PBE+D4 predicts that ordered ZnS0.5Se0.5 [P3m1, trigonal] (P3m1-type order, 25% pairs of dissimilar atoms) (remark: doubtful: it includes the strain energy of another functional's geometry) has an energy relative to the P63mc ordering of 0.055 meV per atom.
SevenNet-0 (machine-learned potential) predicts that TaSiC2 [P3m1, trigonal] (P3m1-type order, 25% pairs of dissimilar atoms) has an energy relative to the P63mc ordering of -39.83 meV per atom.
LDA predicts that WSSe [P-6m2] (P-6m2 order with 30% unlike pairs) (remark: doubtful: it includes the strain energy of another functional's geometry) has an energy relative to the P63mc ordering of 7.377 meV per atom.
RPBE predicts that TaSSe [P-3m1, trigonal] (P-3m1-type order, 10% pairs of dissimilar atoms) (remark: doubtful: it includes the strain energy of another functional's geometry) has an energy relative to the P63mc ordering of -1.944 meV per atom.
PBE predicts that ordered Hg0.5Mg0.5Se [P3m1, trigonal] (P3m1-type order, 12% pairs of dissimilar atoms) (remark: doubtful: it includes the strain energy of another functional's geometry) has an energy relative to the P63mc ordering of -10.34 meV per atom.
PET-OMAD-S (machine-learned potential) gives TiSiC2 [P3m1, trigonal] (P3m1-type order, 25% pairs of dissimilar atoms) an energy relative to the P63mc ordering of -31.99 meV per atom.
LDA gives titanium chromium aluminum carbide (TiCrAlC) [P3m1, trigonal] (P3m1-type order, 33% pairs of dissimilar atoms) (remark: doubtful: it includes the strain energy of another functional's geometry) an energy relative to the P63mc ordering of 11.15 meV per atom.
PET-OMat-S (machine-learned potential) gives WSiC2 [P3m1, trigonal] (P3m1-type order, 25% pairs of dissimilar atoms) an energy relative to the P63mc ordering of -74.53 meV per atom.
LDA gives NbSiC2 [P3m1, trigonal] (P3m1-type order, 12% pairs of dissimilar atoms) (remark: doubtful: it includes the strain energy of another functional's geometry) an energy relative to the P63mc ordering of -151.7 meV per atom.
PBE+D3 gives gallium aluminum nitride (Ga2AlN3) [P3m1, trigonal] (P3m1-type order, 17% pairs of dissimilar atoms) (remark: doubtful: it includes the strain energy of another functional's geometry) an energy relative to the P63mc ordering of 1.460 meV per atom.
PBEsol predicts that ordered Mg0.5Cd0.5Se [P3m1, trigonal] (P3m1-type order, 12% pairs of dissimilar atoms) (remark: doubtful: it includes the strain energy of another functional's geometry) has an energy relative to the P63mc ordering of 3.131 meV per atom.